{"compound": "α-magnesium dihydride", "method": "DFT-r2SCAN", "magnetic moment [μB/atom]": 0.00}